Calculated properties

LuAlCl6 (space group C2) by HSE06+D3 → mean distance from the Lu site to its 6 nearest neighbours 2.594 Å
Li2LuBiTe4 (space group P2/m, #10) by HSE06 → mean distance from the Lu site to its 6 nearest neighbours 3.050 Å